r2SCAN+D3(BJ) run on HfZrMoS6 (#149) (remark: doubtful: a missing or small moment may come from starting with too little spin, or none) finished: electronic DOS in a window of about ±0.4 eV centered on the Fermi energy = 0.641 states/eV per atom
LDA+SOC run on SnPtTe4 (#74) (remark: doubtful) finished: electronic DOS in a window of about ±0.4 eV centered on the Fermi energy = 0.441 states/eV per atom
PBEsol run on NbW5Mo2 (#123) finished: electronic DOS in a window of about ±0.4 eV centered on the Fermi energy = 0.463 states/eV per atom, G_Hill = 147.6 GPa, Hill-averaged Young's modulus = 379.7 GPa, largest normal-mode wavenumber at the simulation cell's Brillouin-zone center = 275.6 cm-1, ΔE vs. I4/mmm order = 0.511 meV atom⁻¹, Poisson's ratio (Hill) = 0.286
PBEsol run on AlBNAs (#156) finished: electronic DOS in a window of about ±0.4 eV centered on the Fermi energy = 0.139 states/eV per atom